{"compound": "TaN", "space_group": "P6̄m2, No. 187", "system": "tungsten impurity atoms dissolved, Δμi ≤ 0 and vacancy E_f ≥ 0 as the only bounds on the rich limits, no limits from other compounds", "method": "PBEsol on r2SCAN geometries", "remark": "the same calculation in r2SCAN missed its lab check", "activation energy for Ta-vacancy-mediated diffusion at equilibrium under Ta-rich conditions, referenced to the most stable site [eV]": 7.34, "activation energy for Ta-vacancy-mediated diffusion at equilibrium under N-rich conditions, referenced to the most stable site [eV]": 4.67}